Simulation summary

Calculations on loss of one Cl atom from adsorbed Al(CH₃)₂Cl to the surface, forming Al(CH₃)₂* and Cl*, on Al-terminated Al₃Ti(110) with rev-vdW-DF2 (remark: this method missed its lab check; an adsorbate has partly split; only an estimate, as no saddle converged; the top lies below the separated reactants or products) yield a forward barrier Ea,fwd, referenced to the adsorbed reactant of -0.05 eV. Calculations on the gas-phase reaction Al(CH3CH(CH2)CH3)2Br → AlBr + CH3CH(CH3)CH2CH2CH(CH3)CH3 with ωB97M(2)//PBE0-D3(BJ) (remark: not checked against measurements) yield a ΔrH(298 K) of 85.0 kJ mol⁻¹. With PBE0-D3(BJ), we obtain for gaseous Ag(hfac)(thf) (hfac: hexafluoroacetylacetonato, thf: tetrahydrofuran) a shortest Ag-O distance, centre to ligand of 2.149 Å, a longest Ag–O distance from central atom to ligand of 2.357 Å, an IAO charge on the central Ag of 0.71 e and a q_Bader(Ag), central atom of 0.70 e. With r2SCAN+rVV10//rev-vdW-DF2, we obtain for CH₂CHCHCHO* + O* -> CH₂CHCHCO* + OH* on Ir (211) (remark: the same calculation in rev-vdW-DF2 missed its lab check; a much lower path may exist) an Ea relative to separately adsorbed reactants of 2.46 eV. With RPBE at r2SCAN's lattice, we obtain for the complex formed by Y substituting for Zr and an interstitial H atom (Y_Zr–Hᵢ) in HfZrO₄ (Pc) (polar orthorhombic phase, Hf and Zr in alternate (001) planes, charge -2, C1 symmetry, local vibrational mode: the 2nd highest of 3) a harmonic frequency calculated in the 96-atom host supercell with one k-point of 1238 1/cm. Calculations on a Ga atom (neighbours O at 1.84, 1.86 and 1.95 Å; nearest metal Zn at 2.83 Å; 1.81 Å from the defect) with the most spin in its sphere at an O vacancy (charge +1; the missing O was bonded to 1 Ga and 2 Zn; nearest metals Ga at 1.8 Å, Zn at 2.0 Å, Zn at 2.8 Å, Zn at 3.0 Å and Zn at 3.3 Å) in amorphous In-Ga-Zn oxide (In:Ga:Zn = 2:1:1) with HSE06 on r2SCAN geometries (remark: a learned potential made the glass; this form is never the stable one in HSE06) yield a local s spin magnetization inside the PAW sphere of 0.121 electrons, an α minus β p-electron population in the atom's PAW sphere of 0.125 electrons and an on-site d spin population (PAW sphere) of 0.007 electrons. Calculations on an O atom (neighbours Ga at 1.89 Å (which has 4 O), In at 2.22 Å (5 O), In at 2.23 Å (5 O), In at 2.44 Å (6 O); 1.75 Å from the defect) at an O vacancy (charge +2; the missing O was bonded to 2 In and 1 Ga; nearest metals Ga at 2.0 Å, In at 2.0 Å, In at 2.9 Å, In at 3.4 Å and Ga at 3.5 Å) in amorphous oxide with a metal composition of In:Ga:Zn = 1:2:1 with LAK ΔSCF on r2SCAN geometries (remark: not checked against measurements; a learned potential made the glass; includes a lasting rearrangement of the glass; without the cell's charged background, about 0.2 eV higher per unit of positive charge) yield a ΔEB(O 1s) with respect to the pristine-film O average of 0.88 eV. Calculations on the aqueous cleavage of the Si-O bond of Si(OH)3-OSi(OH)3 (a cluster model of SiO2) by HF2⁻ with NH4⁺ (3 further explicit waters, etchant at 1 mol/L, its parts already together, associative path) with LC-ωPBE-D3(BJ)/SMD//B3LYP-D4 (remark: this method missed its lab check) yield a free energy of activation ΔG_act (25 °C, max. rise from reactants or any prior minimum) of 43.4 kJ mol⁻¹ and a log10 of the Eyring rate constant per bond (s⁻¹) at 25 °C and 1 M preassociated etchant of 5.2. Calculations on a coherently strained Pt film on clean W-terminated WC(0001) (1 ML coverage) with r2SCAN+rVV10 yield a Φ of 4.89 eV, a minimum interatomic distance between the first monolayer and substrate W of 2.67 Å, a Bader atomic charge averaged over the first layer of -0.51 e, a magnitude of the Hirshfeld spin moment per top-layer atom of 0.29 Bohr magnetons and a d-band center of the top layer relative to the Fermi level of -2.97 eV. Calculations on Na substituted at the Ti position in non-crystalline Ti₄₂Si₈N₅₀ (mean value over the sites sampled) with PBEsol on r2SCAN geometries (remark: not checked against measurements; a learned potential made the glass) yield a formation energy of the substitutional atom, bulk Na and Ti references of 2.27 eV. Calculations on Ni substituting for one Co atom at a depth of 0.1 Å in Co/Si-terminated CoSi(100) with rev-vdW-DF2 yield a height of the nickel atom over the uppermost atoms of the pristine surface of -0.06 Å, a Ni displacement from the ideal lattice site of 0.02 Å, a shortest Ni–Si distance of 2.29 Å, a shortest Ni–Co distance of 2.60 Å, a Bader charge on Ni of -0.43 e and a largest shift in a host atom's position of 0.04 Å. With r2SCAN on r2SCAN+rVV10 geometries, we obtain for a C atom (in C2H6Al; bonded to 3 H and Al; one of 2 alike) of reacted AlMe3 (split into C2H6AlF (with F from the slab, on F) and CH3 (on Si)) on Si(100)-(2×1), with one F on each dimer atom (coverage 0.85 per nm²) (remark: other products may be lower) a ground-state partial charge on C from Bader analysis of -0.64 e, a Bader charge on C in the core-hole state, including the charge of the hole of -1.37 e and a number of electrons gained by the adsorbate on core-hole formation from Bader analysis, which overestimates the charge transfer of 0.10. Calculations on the elementary step C2* → 2C* on Al₃Sc(111) terminated by both Al and Sc with r2SCAN+rVV10//rev-vdW-DF2 (remark: the same calculation in rev-vdW-DF2 missed its lab check; the surface itself rearranges) yield a forward barrier Ea,fwd, referenced to the adsorbed reactant of 1.42 eV. With dielectric-dependent range-separated hybrid r2SCAN, we obtain for C on Se's site in free-standing monolayer 1T-HfSe2 (remark: a shallow level, mostly set by the cell's size; depends on the cell's size; one charge is never the lowest in HSE06 (negative U); a charge is only barely stable; such values missed their lab check) a (-/2-) level relative to the valence band maximum of 0.84 eV, a (-/2-) level's depth below the conduction band minimum of 1.21 eV and a position of the -1/-2 defect transition level relative to E_vac of -5.65 eV. With transition-state theory on ωB97M-V//r2SCAN+rVV10, we obtain for bis(cyclopentadienyl)ruthenium adsorbed on amorphous SiO₂ with a methylated surface, used as a model of SiOCH, having 2.8 Si-CH₃ and 1.4 OH per square nanometer (surface cell area 1.45 nm²) (remark: not checked against measurements; one patch of a glass that a learned potential made; the slab may have a lower form) an Arrhenius activation energy of molecular desorption at 250 °C of 0.69 eV, a base-10 logarithm of the rate constant for desorption of the intact molecule in s⁻¹ at 150 °C of 8.3, a base-10 logarithm of the rate constant for desorption of the intact molecule in s⁻¹ at 250 °C of 9.8, a base-10 logarithm of the rate constant for desorption of the intact molecule in s⁻¹ at 350 °C of 10.9 and a base-10 logarithm of the rate constant for desorption of the intact molecule in s⁻¹ at 450 °C of 11.6. Calculations on the gas-phase dissociation YCl3(OMe2) → YCl3 + Me2O with r2SCAN-D4//ωB97X-D3(BJ) (remark: not checked against measurements) yield a 0 K bond dissociation energy of 1.39 eV.